Calculated properties

## Y$_3$Rh$_2$In (No. 123)
HSE06 results
remark: doubtful: it includes the strain energy of another functional's geometry
formation energy per atom: -0.9 eV atom⁻¹

## ZnCdGeSe$_4$ (No. 82)
r2SCAN+D3(BJ)-ATM results
remark: doubtful: it includes the strain energy of another functional's geometry
ΔH$_{mix}$ relative to Cd$_2$GeSe$_4$ (I$\bar{4}$2m) and Zn$_2$GeSe$_4$ (I$\bar{4}$2m): 1.196 meV/atom

## Ca$_2$AuIn$_3$ (No. 8)
PBEsol results
formation energy per atom: -0.6 eV atom⁻¹

## SrNiAuZn (R3m)
OFR2 results
formation energy per atom: -0.4 eV atom⁻¹

## half-Heusler TiCoAs
LDA results
bulk modulus B: 195 GPa

## Li$_2$Ga$_2$Se$_3$Te (No. 5), +2% biaxial strain in the (010) plane
PET-OMat-S (machine-learned potential) results
strain energy E$_s$: 3.227 meV/atom
mean in-plane stress σ$_∥$ (positive = tensile): 0.976 GPa

## Sc4GaAl3N8 (R3m)
PBEsol results
bulk modulus B: 228 GPa

## CuHfN$_2$ (No. 141)
PET-OMat-S (machine-learned potential) results
bulk modulus B: 177 GPa

## ordered Ta$_{0.5}$Nb$_{0.5}$As$_2$ (No. 8), +1.5% uniaxial strain along [001]
r²SCAN results
strain energy E$_s$: 3.090 meV/atom
uniaxial normal stress (compression negative): 3.589 GPa

## Pt2IBr3 (P1), -3% biaxial strain in the (001) plane
PBEsol results
remark: doubtful
mean electronic dielectric constant ε$_∞$: 8.821
mean long-wavelength refractive index: 2.970

## LiLaCoCu (No. 5)
PET-OMat-S (machine-learned potential) results
mean atomic volume: 19 Å^3/atom

## Ca$_2$AuSn (No. 123)
PBEsol results
basal-plane ρλ: 10.74 10⁻¹⁶ Ω m²
c-axis resistivity scaling figure of merit (ρ$_{0λ}$): 33.20 10⁻¹⁶ Ω m²
ν$_H$: 0.271
longitudinal acoustic velocity (polycrystalline average): 3.594 km/s
transverse elastic wave velocity in the polycrystal: 2.013 km/s
Debye temperature from elastic constants: 228.4 K

## CdZn$_2$Se$_2$S (No. 9)
PBEsol results
formation energy per atom: -0.7 eV atom⁻¹

## OsGa$_3$ (No. 136), +1.2% biaxial strain in the (001) plane
r²SCAN results
remark: without LO-TO splitting
top zone-centre optical mode: 292 cm-1

## H$_2$InCl$_5$ (No. 1)
rVV10 results
lowest zone-centre optic mode frequency (negative when imaginary): 50.95 cm-1

## rock-salt TiC (No. 225), +1.5% uniaxial strain along [001], other dimensions held
HSE03 results
lowest zone-centre optic mode frequency (negative when imaginary): 491.0 cm-1

## Pb6SSe5 (C2/m)
PET-OMAD-S (machine-learned potential) results
formation energy per atom: -0.5 eV atom⁻¹

## Cs$_2$Sn$_2$Br$_5$Cl (No. 26)
r²SCAN results
mean electronic dielectric constant ε$_∞$: 3.720
mean long-wavelength refractive index: 1.929

## Ba$_2$CuNiGe$_6$ (No. 38), at 8 GPa
r²SCAN results
a-axis lattice constant: 6.199 angstrom
b lattice parameter: 6.212 angstrom
c: 9.835 angstrom
calculated density: 7.302 g/cm³
average nearest-neighbor distance: 2.561 angstrom
shortest center-to-vertex distance in the Ge coordination polyhedron: 2.366 angstrom

## VTiWSi$_6$ (No. 3), on the lattice of ZrTiWSi6
r²SCAN results
EPC constant λ: 0.507
electronic MFP λ$_e$ (T = 300 K): 4.683 nm

## Pb$_2$Zn$_3$S$_2$Se$_3$ (No. 160)
PBEsol results
electron band mass: 0.69 m₀

## CdHgZn$_2$S$_4$ (No. 8), +1.5% uniaxial strain along [010], other dimensions held
evGW0@r2SCAN results
computed band-gap energy: 2.2 eV

## PdCu4Sb (F-43m), at 8 GPa
MACE-MPA-0 (machine-learned potential) results
lowest zone-centre optic mode frequency (negative when imaginary): 60.09 cm-1

## YRhP (No. 189)
PBEsol results
second-order elastic constant C$_{33}$: 241.1 GPa
second-order elastic constant C$_{44}$: 85.43 GPa
ν$_H$: 0.335
longitudinal acoustic velocity (polycrystalline average): 5.595 km/s
transverse elastic wave velocity in the polycrystal: 2.787 km/s
Debye temperature from elastic constants: 365.0 K